Task: estimate the PBE0 result for a tin atom occupying a hafnium lattice site complexed with a titanium atom occupying a hafnium lattice site in baddeleyite-type hafnium oxide.
Answer: association energy (isolated defects minus complex) for (Sn(Hf)–Ti(Hf))^{1+} from Sn(Hf)^{0} + Ti(Hf)^{1+} 0.08 eV, association energy (isolated defects minus complex) for (Sn(Hf)–Ti(Hf))^{0} from Sn(Hf)^{0} + Ti(Hf)^{0} 0.04 eV, association energy (isolated defects minus complex) for (Sn(Hf)–Ti(Hf))^{1-} from Sn(Hf)^{0} + Ti(Hf)^{1-} 0.05 eV and association energy (isolated defects minus complex) for (Sn(Hf)–Ti(Hf))^{3-} from Sn(Hf)^{2-} + Ti(Hf)^{1-} -0.15 eV

Q: What does DFT-r2SCAN give for a calcium atom occupying an aluminum lattice site complexed with a nitrogen atom occupying an oxygen lattice site in α-alumina (remark: Ca_Al–N_O(+5) may not be converged)?
A: The association energy (isolated defects minus complex) for (Ca(Al)–N(O))^{5+} from Ca(Al)^{2+} + N(O)^{3+} is 1.25 eV.